Q: What does r²SCAN+rVV10 give for Cs3RbKI5 (R3m)?
A: The net magnetic moment μ is 0.00 μ_B/atom.

Task: estimate the DFT (r2SCAN) result for RbGaGe2O6 (Fdd2).
Answer: net magnetic moment μ 0.00 μ_B/atom

Task: estimate the r²SCAN+rVV10 result for Na₃PoTe₂ (Cmcm).
Answer: net magnetic moment μ 0.00 μ_B/atom

Q: What does DFT (r2SCAN) give for W(PO₄)N (Cc)?
A: The net magnetic moment μ is 0.00 μ_B/atom.

Q: What does r²SCAN+rVV10 give for LuOI (R3̄m)?
A: The net magnetic moment μ is 0.00 μ_B/atom.

Q: What does rev-vdW-DF2 give for 2H-MoSeS (P63mc)?
A: The net magnetic moment μ is 0.00 μ_B/atom.

Q: What does DFT (r2SCAN) give for LaIrSe (P4/nmm) (remark: the magnetic order is undecided)?
A: The net magnetic moment μ is 0.27 μ_B/atom.

Task: estimate the r²SCAN+rVV10 result for CsAgZrSe₃ (Cmcm).
Answer: net magnetic moment μ 0.00 μ_B/atom

Task: estimate the rev-vdW-DF2 result for HfBH (R3̄m).
Answer: net magnetic moment μ 0.00 μ_B/atom

Q: What does DFT (r2SCAN) give for BaSi2B2O8 (P-3)?
A: The net magnetic moment μ is 0.00 μ_B/atom.

Task: estimate the DFT (r2SCAN) result for Ca5Pt3 (I4/mcm).
Answer: net magnetic moment μ 0.00 μ_B/atom

Q: What does r²SCAN+rVV10 give for SnI2Cl4 (Pca21)?
A: The net magnetic moment μ is 0.00 μ_B/atom.

Q: What does hybrid DFT (HSE06) give for layered perovskite Li₂SrTa₂O₇ (I4/mmm)?
A: The net magnetic moment μ is 0.00 μ_B/atom.

Task: estimate the DFT (r2SCAN) result for La₄O₄SeS (P3̄m1).
Answer: net magnetic moment μ 0.00 μ_B/atom

Q: What does DFT (r2SCAN) give for Li₂AgPb (F4̄3m)?
A: The net magnetic moment μ is 0.00 μ_B/atom.

Q: What does rev-vdW-DF2 give for TiSiTe (P4/nmm)?
A: The net magnetic moment μ is 0.00 μ_B/atom.

Q: What does DFT (r2SCAN) give for Bi (Fm3̄m)?
A: The net magnetic moment μ is 0.00 μ_B/atom.

Task: estimate the r²SCAN+rVV10 result for EuAgCl4 (I41/a).
Answer: net magnetic moment μ 1.00 μ_B/atom

Q: What does DFT (r2SCAN) give for SrCu₂O₂ (I4₁/amd)?
A: The net magnetic moment μ is 0.00 μ_B/atom.

Q: What does DFT (r2SCAN) give for MgPd₂Sn₂ (Pmmn)?
A: The net magnetic moment μ is 0.00 μ_B/atom.

Q: What does r²SCAN+rVV10 give for NaB3O5 (Cm)?
A: The net magnetic moment μ is 0.00 μ_B/atom.

Q: What does r²SCAN+rVV10 give for LiAlI₄ (Pc)?
A: The net magnetic moment μ is 0.00 μ_B/atom.

Task: estimate the r²SCAN+rVV10 result for NaPtSi (Pnma).
Answer: net magnetic moment μ 0.00 μ_B/atom

Q: What does r²SCAN+rVV10 give for Tl2BaS2 (R-3m)?
A: The net magnetic moment μ is 0.00 μ_B/atom.